First-principles data

Q: What does HSE06, on the structure from r2SCAN, of the electrons alone, at long wavelengths give for Ba2YF7 [C2/c]?
A: The HSE06 birefringence is 0.011 and the HSE06 refractive index is 1.564.

Task: estimate the HSE06, on the structure from r2SCAN, of the electrons alone, at long wavelengths result for Ag2HgSiSe4 [I-4].
Answer: HSE06 birefringence 0.002 and HSE06 refractive index 2.711

Q: What does HSE06, on the structure from r2SCAN+rVV10, of the electrons alone, at long wavelengths give for Ti3GeO8 [Cmmm]?
A: The HSE06 birefringence is 0.190 and the HSE06 refractive index is 2.345.

Task: estimate the HSE06, on the structure from r2SCAN+rVV10, of the electrons alone, at long wavelengths result for CdSiAsP [Cc].
Answer: HSE06 birefringence 0.051 and HSE06 refractive index 3.118